First-principles data

Formula  Symmetry  Case  Method  Remark  Substitution energy E_sub [eV]
lead cadmium tin sulfide Pb2CdSn3S6  P-1, no. 2  Zn_Cd, site fraction 1/4  LDA  doubtful: it includes the strain energy of another functional's geometry  0.08